Q: What does r2SCAN+rVV10 with HSE06 band edges give for Cr(110) on ZrO2-ended BaZrO3(001) (cubic perovskite structure)?
A: The Ec − EF at the interface is 0.92 eV.

Task: estimate the r2SCAN with HSE06 band edges result for CoSi₂ on a Si(110) substrate, with interfacial Sn (remark: this method failed its lab check).
Answer: Ec − EF at the interface 0.46 eV and EF − Ev at the interface 0.66 eV

Q: What does r2SCAN+rVV10 with HSE06 band edges give for P(010) covered by rhombohedral MoS₂(0001)?
A: The valence-band offset (MoS₂ minus P) is -0.98 eV and the conduction-band offset (MoS₂ minus P) is 0.03 eV.

Task: estimate the r2SCAN+rVV10 result for hexagonal BN(0001) on top of Mg₃NF₃(100).
Answer: W_sep 0.41 J m-2, shortest interatomic distance across the interface 1.65 Å and interface dipole potential step ΔV 0.49 eV

Task: estimate the r2SCAN+rVV10 result for V-terminated V₃Si(001) with a TiN(001) overlayer.
Answer: W_sep 2.84 J m-2, Wad (capped at 2γ_metal) 2.84 J m-2, θc 54 deg and interfacial distance 1.84 Å

Q: What does r2SCAN with HSE06 band edges give for MgRh on a 3C-SiC(110) substrate (remark: this method failed its lab check)?
A: The Ec − EF at the interface is 0.68 eV and the EF − Ev at the interface is 1.54 eV.

Task: estimate the r2SCAN+rVV10 with HSE06 band edges result for OsSb₂(010) covered by La₂Pd₂O₅(100).
Answer: valence-band offset (La₂Pd₂O₅ minus OsSb₂) -1.40 eV and conduction-band offset (La₂Pd₂O₅ minus OsSb₂) 0.57 eV

Task: estimate the r2SCAN+rVV10 with HSE06 band edges result for a film of Sn(100) on cubic GaN(110) (remark: this method failed a lab check: a barrier's change between two metals on one substrate).
Answer: Ec − EF at the interface 0.82 eV and EF − Ev at the interface 2.18 eV

Q: What does r2SCAN+rVV10 give for Tl(0001) on Ga2O3(0001) (corundum structure)?
A: The interfacial distance is 2.21 Å.

Q: What does r2SCAN+rVV10 give for Ta₂C(0001) with a Fe(110) overlayer?
A: The W_sep is 5.42 J m-2, the Wad (capped at 2γ_metal) is 5.42 J m-2, the θc is 25 deg and the interfacial distance is 2.23 Å.

Task: estimate the r2SCAN+rVV10 result for Sc₂S₃(001) on top of ZnAl₂S₄(110).
Answer: W_sep 0.83 J m-2, shortest interatomic distance across the interface 2.39 Å and interface dipole potential step ΔV -0.74 eV

Q: What does r2SCAN give for the interface between crystalline WZrC₂ and a-ZrO₂, with 4.5 interfacial O atoms per nm² (remark: a learned potential made the glass; this method failed its lab check)?
A: The effective work function of the metal on the dielectric is 3.829 eV.

Q: What does r2SCAN+rVV10 give for Pm-3m TmTl(110) on I41/amd YSi2(001)?
A: The W_sep is 1.86 J m-2, the shortest interatomic distance across the interface is 2.66 Å and the work function of TmTl minus that of YSi₂ is -0.55 eV.

Q: What does r2SCAN give for Sm on InAs(001)?
A: The interfacial energy σ is -3.45 J m-2.

Q: What does r2SCAN with HSE06 band edges give for Pt₂Ge on a ZnO(101̄0) substrate (remark: this method failed its lab check)?
A: The Ec − EF at the interface is 0.16 eV and the EF − Ev at the interface is 2.34 eV.

Task: estimate the r2SCAN with HSE06 band edges result for the interface between Zn and a-ZrO₂ (remark: a learned potential made the glass; doubtful).
Answer: EF − Ev at the interface 3.895 eV

Task: estimate the r2SCAN+rVV10 result for CaMnO₃(010) on top of cubic C(100).
Answer: W_sep 2.78 J m-2, shortest interatomic distance across the interface 1.43 Å and interface dipole potential step ΔV 1.75 eV

Task: estimate the HSE06 + SOC result for the interface of In₀.₆₈₇₅Al₀.₃₁₂₅P₀.₈₇₅Sb₀.₁₂₅ with MgS₀.₂₅Se₀.₄₃₇₅Te₀.₃₁₂₅ grown on InP(110) (remark: this method failed a lab check: barrier for electrons).
Answer: conduction-band offset (MgS₀.₂₅Se₀.₄₃₇₅Te₀.₃₁₂₅ minus In₀.₆₈₇₅Al₀.₃₁₂₅P₀.₈₇₅Sb₀.₁₂₅) 0.511 eV

Task: estimate the HSE06 + SOC result for the interface of Ga₀.₀₆₂₅In₀.₉₃₇₅P with In₀.₄₃₇₅Al₀.₅₆₂₅As₀.₉₃₇₅P₀.₀₆₂₅ grown on InP(001).
Answer: conduction-band offset (In0.4375Al0.5625As0.9375P0.0625 minus Ga0.0625In0.9375P) 0.336 eV, valence-band offset (Ga0.0625In0.9375P minus In0.4375Al0.5625As0.9375P0.0625) -0.126 eV, calculated band gap of Ga0.0625In0.9375P 1.365 eV and calculated band gap of In₀.₄₃₇₅Al₀.₅₆₂₅As₀.₉₃₇₅P₀.₀₆₂₅ 1.575 eV

Task: estimate the HSE06 + SOC result for the interface of Ge with Zn₀.₃₁₂₅Mg₀.₆₈₇₅S₀.₅Se₀.₅ grown on Ge(110).
Answer: valence-band offset (Ge minus Zn₀.₃₁₂₅Mg₀.₆₈₇₅S₀.₅Se₀.₅) 2.389 eV, calculated band gap of Ge 0.716 eV and calculated band gap of Zn₀.₃₁₂₅Mg₀.₆₈₇₅S₀.₅Se₀.₅ 3.419 eV

Q: What does r2SCAN+rVV10 give for Pd(001) on LiF(110) (rock salt structure) (remark: this method failed a lab check: a work of adhesion's change between two substrates)?
A: The W_sep is 0.66 J m-2, the Wad (capped at 2γ_metal) is 0.66 J m-2 and the θc is 133 deg.

Task: estimate the HSE06 with r2SCAN's spin-orbit shift result for a PtSSe/PbFI heterobilayer.
Answer: calculated band gap of PbFI 2.774 eV and calculated band gap of PtSSe 2.111 eV

Q: What does r2SCAN+rVV10 give for CeO₂(110) with a Pt(001) overlayer?
A: The interfacial distance is 2.14 Å.

Task: estimate the r2SCAN+rVV10 result for Im-3m Fe(111) on I4/mcm TlInTe2(110).
Answer: shortest interatomic distance across the interface 2.51 Å and interface dipole potential step ΔV 0.04 eV

Task: estimate the r2SCAN+rVV10 result for TaP(101) on top of CuGaO₂(112̄0) (remark: this method failed a lab check: work of separation).
Answer: W_sep 1.98 J m-2

Task: estimate the r2SCAN with HSE06 band edges result for Pb on a 3C-SiC(001) substrate (remark: this method failed its lab check).
Answer: Ec − EF at the interface 0.52 eV and EF − Ev at the interface 1.70 eV

Task: estimate the r2SCAN+rVV10 with HSE06 band edges result for monolayer MoS2 on Ag(100) (remark: this method failed a lab check: a barrier's change between two contacts, against spectra).
Answer: Ec − EF at the interface 0.412 eV and EF − Ev at the interface 1.666 eV

Q: What does r2SCAN+rVV10 give for Fm-3m Pb(100) on P3121 GeO2(10-11) (remark: this method failed a lab check: work of separation)?
A: The W_sep is 0.90 J m-2.

Task: estimate the r2SCAN result for La2Ni3 on Si(001).
Answer: interfacial energy σ -0.99 J m-2

Q: What does r2SCAN with HSE06 band edges give for La on AlSb(001) (remark: this method failed a lab check: a barrier's change between two contacts on one III–V crystal; this method failed a lab check: a barrier's change between two nitrides or other such compounds on Si or Ge)?
A: The Ec − EF at the interface is 0.43 eV and the EF − Ev at the interface is 1.14 eV.

Task: estimate the r2SCAN+rVV10 result for monoclinic Al₂O₃(100) on top of NdSF(001).
Answer: W_sep 0.33 J m-2, shortest interatomic distance across the interface 3.04 Å and interface dipole potential step ΔV 0.29 eV

Task: estimate the r2SCAN+rVV10 result for I4/mmm HfH2(112) on P-4m2 InGaP2(100) [zincblende (110)].
Answer: shortest interatomic distance across the interface 2.48 Å and interface dipole potential step ΔV -1.66 eV